compound & system & functional & remark & isotropic hyperfine parameter A_iso of chlorine-35 [MHz] & axial part b of the chlorine-35 hyperfine interaction (where A∥ = a + 2b) [MHz] \\
\hline
monoclinic ZrO2 & chlorine-for-oxygen substitution adjacent to a fluorine-for-oxygen substitution, charge -1, spin 1/2, on the O site with 3 Zr at a mean 2.09 Å and the O site with 3 Zr at a mean 2.09 Å, about C1 symmetry, nucleus: Cl with 4 Zr at 2.41 to 3.04 Å, 1 F at 2.64 Å and 3 O at 2.64 to 2.76 Å, part of the defect, 2.49 Å from the atom with the most spin & hybrid DFT (HSE06) & this charge is never the stable one; the isotropic part lacks core polarization; in a test radical the isotropic part was over 25% off the all-electron value & -0.77 & 0.53 \\
corundum (Al2O3) & chlorine-for-oxygen substitution adjacent to a nitrogen-for-oxygen substitution, charge +1, spin 1/2, about C1 symmetry, nucleus: Cl with 4 Al at 2.15 to 2.32 Å, part of the defect, 2.61 Å from the atom with the most spin & DD-PBE0 on HSE06 geometries & the isotropic part lacks core polarization & 36.5 & 9.89 \\